We ran r²SCAN molecular dynamics on a primary knock-on silicon atom in elemental silicon (Fd-3m) (E_PKA = 14.3 eV, one run, T = 0 K, 144 atoms, CN = 4 (Si), initial velocity along [-0.6 1 -0.49], 18° off the PKA→bonded neighbor vector, impact parameter b = 0.7 Å to Si 2.2 Å ahead) and found that its E_kin of the PKA at 37.55 fs is 0.20 eV and its E_kin of the PKA at 55.81 fs is 0.40 eV.
When a primary knock-on carbon atom in carborundum (P63mc) (4H polytype, on one of the polytype's inequivalent sites, bonded to 4 Si, 192-atom cell at 0 K, kicked about 3° off [11-20], 36° from pointing at a bonded neighbour, on a line that passes 0.2 Å from the C atom 3.1 Å ahead, one trajectory after a recoil of 20.6 eV) is calculated with r²SCAN molecular dynamics, the E_kin of the PKA at 2.47 fs is 17.96 eV, the E_kin of the PKA at 3.72 fs is 14.79 eV, the E_kin of the PKA at 5.03 fs is 11.52 eV, the E_kin of the PKA at 7.22 fs is 9.61 eV, the E_kin of the PKA at 10.72 fs is 8.18 eV and the E_kin of the PKA at 16.62 fs is 3.39 eV.
We ran r²SCAN molecular dynamics on a primary knock-on nitrogen atom in aluminium nitride (P63mc) (WZ, PKA coordinated by 4 Al, 192 atoms, 0 K, recoil ≈3° off a bond axis and toward that neighbor, 3° to a PKA→bonded neighbor vector, 71° to c, impact parameter b = 0.1 Å for Al 1.9 Å downrange, single run, E_PKA = 39.1 eV) and found that its E_kin of the PKA at 293.92 fs is 0.05 eV.
We ran r²SCAN molecular dynamics on a primary knock-on oxygen atom in magnesia (Fm-3m) (primary knock-on atom with 6 bonds to Mg, given 20.6 eV of kinetic energy roughly 3° from [110], 44° from head-on with a bonded neighbor, aimed 0.2 Å wide of the O atom 3.0 Å ahead, one 184-atom simulation at 0 K) and found that its E_kin of the PKA at 2.87 fs is 19.25 eV, its E_kin of the PKA at 3.61 fs is 18.43 eV, its E_kin of the PKA at 5.95 fs is 14.70 eV, its E_kin of the PKA at 8.65 fs is 9.82 eV, its E_kin of the PKA at 13.38 fs is 4.83 eV and its E_kin of the PKA at 18.23 fs is 2.79 eV.
We ran r²SCAN molecular dynamics on a recoiling O atom in HfO2 (monoclinic baddeleyite structure, axes a < b < c, β = 99°, bonded to 4 Hf, 192-atom cell at 0 K, kicked along [-1 0.34 0.28], 20° from pointing at a bonded neighbour, on a line that passes 0.7 Å from the Hf atom 2.0 Å ahead, one trajectory after a recoil of 29.7 eV) (remark: the pseudopotentials are a few % off in the closest collision) and found that its E_kin of the PKA at 311.86 fs is 0.19 eV, its E_kin of the PKA at 469.35 fs is 0.02 eV and its E_kin of the PKA at 701.85 fs is 0.01 eV.
We ran r²SCAN molecular dynamics on a primary knock-on carbon atom in carbon (Fd-3m) (E_PKA = 46.9 eV, one run, T = 0 K, 184 atoms, CN = 4 (C), initial velocity along [0.69 1 -0.38], 54° off the PKA→bonded neighbor vector, impact parameter b = 0.8 Å to C 4.3 Å ahead) and found that its E_kin of the PKA at 2.46 fs is 39.89 eV, its E_kin of the PKA at 3.31 fs is 36.45 eV, its E_kin of the PKA at 5.11 fs is 30.08 eV, its E_kin of the PKA at 7.08 fs is 22.31 eV, its E_kin of the PKA at 10.61 fs is 10.84 eV and its E_kin of the PKA at 16.54 fs is 5.19 eV.
We ran r²SCAN molecular dynamics on a primary knock-on germanium atom in ordered Si0.5Ge0.5 (F-43m) (E_recoil = 17.2 eV, single run, T = 0 K, N = 144 atoms, CN = 4 (Si), PKA direction [-0.08 -1 -0.75], 33° off the PKA→Si bond vector, impact parameter b = 0.6 Å to Ge 3.9 Å ahead) and found that its E_kin of the PKA at 60.37 fs is 1.74 eV, its E_kin of the PKA at 91.18 fs is 0.35 eV, its E_kin of the PKA at 134.94 fs is 0.15 eV, its E_kin of the PKA at 199.42 fs is 0.36 eV, its E_kin of the PKA at 296.75 fs is 3.36 eV and its E_kin of the PKA at 444.75 fs is 0.54 eV.